Computed values

* non-crystalline GeSe, reaction Ge-Ge + HCl → Ge-Cl + H-Ge of one molecule with one Ge-Ge bond, at one 2.58 Å bond picked for a low transition state, with the attacked Ge bonded to 3 Se and 1 Ge, and the leaving Ge to 1 Se and 2 Ge at angles of 93° and 97° to the bond, in the product: r²SCAN+rVV10 (remark: a learned potential made the glass; the attacked bond doesn't fully break) distance from the attacked Ge to the leaving Ge 2.49 Å, distance from the attacked Ge to the molecule's Cl 2.32 Å, distance from the molecule's Cl to the transferred H 2.88 Å, distance from the leaving Ge to the transferred H 1.54 Å